At the rVV10 level, trigonal Hf1 S4 Se6 Ti4 in P3m1 shows a lowest Γ-point phonon frequency excluding acoustic modes (imaginary reported as negative) of 14.70 cm⁻¹. At the BLYP level, orthorhombic Y2NiAg intermetallic in Amm2 (remark: doubtful: it includes the strain energy of another functional's geometry) shows a heat of formation of -0.42 eV/atom. At the r2SCAN+D3(BJ) level, Cu2SiO3 in Cmc21 (-0.8% biaxial strain in the (100) plane) (remark: without LO-TO splitting) shows an ω_max(Γ) of 1173 cm⁻¹. At the hybrid DFT (HSE06) level, orthorhombic gold arsenide (Au2As) in Immm (remark: doubtful: it includes the strain energy of another functional's geometry) shows a heat of formation of 0.21 eV/atom. At the r2SCAN+SOC level, monoclinic tungsten molybdenum nitride (WMoN) in C2/m shows a heat of formation of -0.21 eV/atom. At the DFT (r2SCAN) level, monoclinic magnesium niobium oxide (Mg3Nb2O8) in C2/m (remark: doubtful) shows an orientationally averaged effective hole mass (harmonic average) of 3.032 m0. According to PET-OMat-S (machine-learned potential), Mg2Si2P3Sb in C2 has a heat of formation of -0.30 eV/atom. At the r2SCAN+D3(BJ)-ATM level, trigonal Bi2 Cl2 S1 Te1 in P3m1 (under uniaxial strain of +2% in the [0001] direction) shows a calculated Eg of 1.29 eV. At the DFT (PBEsol) level, trigonal zirconium niobium tungsten nitride (Zr3Nb2WN6) in P3m1 shows a compression modulus of 304 GPa. At the PET-OMat-S (machine-learned potential) level, tetragonal titanium nickel silicide (TiNi2Si2) in I4/mmm (remark: without LO-TO splitting) shows an ω_max(Γ) of 544 cm⁻¹. According to hybrid DFT (HSE06), hexagonal BaPd2Cu3 intermetallic in P6/mmm has an atomic volume of 18.1 A^3/atom. According to PET-MAD-S 1.6 (machine-learned potential), CaRhN in P4/mmm has a lowest Γ-point phonon frequency excluding acoustic modes (imaginary reported as negative) of 157.5 cm⁻¹. According to vdW-DF2, tetragonal Au2AgZn intermetallic in P4/mmm (pressurized to 6 GPa) has a D(E) averaged from about 0.2 eV below to about 0.2 eV above EF of 0.284 states/eV per atom and a Fermi velocity averaged over the Fermi surface of 10.75 10⁵ m/s. According to DFT (PBEsol), tetragonal HfCuGa2 intermetallic in P4/mmm (lattice fixed to that of TaCuGa2) has a D(E) averaged from about 0.2 eV below to about 0.2 eV above EF of 0.301 states/eV per atom, a Fermi velocity averaged over the Fermi surface of 6.837 10⁵ m/s, a ħω_p (directional average) of 5.378 eV, a bare in-plane plasma frequency ωp,ab of 5.021 eV, a Drude plasma energy ħω_p along the c axis of 6.029 eV and a direction-averaged resistivity scaling figure of merit (ρ0λ) of 13.64 10⁻¹⁶ Ω m². At the DFT (r2SCAN) level, V4AuC2S in P-6m2 shows a D(E) averaged from about 0.2 eV below to about 0.2 eV above EF of 0.670 states/eV per atom. According to DFT (r2SCAN), cubic LiTiIrSn intermetallic in F-43m (lattice fixed to that of LiHfIrSn) (remark: without LO-TO splitting) has an ω_max(Γ) of 365 cm⁻¹. According to HISS, tetragonal VPd2Pt intermetallic in P4/mmm has a C13 of 152.3 GPa, a C33 of 275.1 GPa, a C44 of 111.8 GPa, a maximum local spin moment of 1.917 μB, a Poisson's ratio from the Hill-averaged bulk and shear moduli of 0.317 and a polycrystalline longitudinal sound velocity of 4.828 km s⁻¹. At the DFT (PBEsol) level, Ag3In2GaS6 in C2/m (remark: doubtful: it relaxed to a cell whose proportions differ from the given one's by over 8%) shows a direction-averaged optical dielectric constant of 7.755 and a long-wavelength refractive index n∞ averaged over polarisation directions of 2.785. According to DFT (r2SCAN), orthorhombic Cs1 Li2 O4 Rb1 Zn2 in C222 has a calculated Eg of 2.99 eV. According to TM, hexagonal Al1 H1 S1 in P-6m2 has an atomic volume of 10.8 A^3/atom. At the M06-HF level, rhombohedral rubidium rhodium telluride (RbRhTe2) in R-3m (lattice fixed to that of KRhTe2) shows a calculated smallest direct gap of 5.608 eV. According to PBEsol+DMFT, hexagonal chromium nitride (Cr3N) in P-6m2 (lattice fixed to that of Co3N) has a maximum long-time d-shell magnetic moment in the paramagnetic phase of 0.484 μB, a largest instantaneous d-shell moment m_inst of 2.066 μB and a quasiparticle mass enhancement of 1.415. At the rev-vdW-DF2 level, monoclinic barium strontium lead telluride (BaSrPb4Te6) in C2/m (under uniaxial strain of -1.2% in the [010] direction) shows an E_strained − E_unstrained of 0.679 meV atom⁻¹ and an axial stress under uniaxial loading (tensile positive) of -0.480 GPa. According to DFT (LDA), trigonal Ge1 S3 Te1 Zr1 in P3m1 has an atomic volume of 21.5 A^3/atom. At the DFT (r2SCAN) level, cubic CoIn intermetallic in Pm-3m shows a calculated density of 9.607 g/cc, an average distance from each atom to its closest neighbor of 2.692 Å, a unit-cell edge length a of 3.108 Å and an average Co-site bond length (8 nearest neighbors) of 2.692 Å. According to DFT (PBEsol), Au2In in I4/mmm has a resistivity ρ at 300 K of 7.9 μΩ-cm. At the DFT (r2SCAN) level, tetragonal barium cadmium telluride (BaCd3Te4) in P4/mmm shows a calculated density of 6.231 g/cc, an average distance from each atom to its closest neighbor of 2.976 Å, a unit-cell edge length a of 4.612 Å, a cell length c of 12.34 Å and an average Cd-site bond length (6 nearest neighbors) of 3.174 Å. According to DFT (PBEsol), orthorhombic Al1 As2 B2 Sb1 in Imm2 has a D(E) averaged from about 0.2 eV below to about 0.2 eV above EF of 0.169 states/eV per atom. At the HISS+SOC level, cubic CaZn2In intermetallic in Fm-3m (remark: doubtful) shows a Fermi velocity averaged over the Fermi surface of 10.49 10⁵ m/s. According to optB86b-vdW, Al4BSb5 in R3m (remark: doubtful: it includes the strain energy of another functional's geometry) has a heat of formation of 0.06 eV/atom. At the DFT (PBEsol) level, tetragonal ordered In0.625Ga0.375Sb in I-4m2 shows a heat of formation of -0.07 eV/atom. According to rVV10, Rh5Zn in P4/mmm (+2.4% biaxial strain in the (001) plane) has a D(E) averaged from about 0.2 eV below to about 0.2 eV above EF of 1.485 states/eV per atom, an E_strained − E_unstrained of 13.15 meV atom⁻¹ and an average of the two in-plane principal stresses (tension taken as positive) of 5.668 GPa.